Calculated properties

CH3CHNHCH3 on Ru(10-15) was studied in rev-vdW-DF2, where its shortest C-Ru distance (adsorbate C, surface Ru) equals 2.12 Å, its shortest N-Ru distance (adsorbate N, surface Ru) equals 2.15 Å, its length of the C–C bond in the adsorbed state equals 1.52 Å and its C–N bond length in the adsorbate equals 1.48 Å.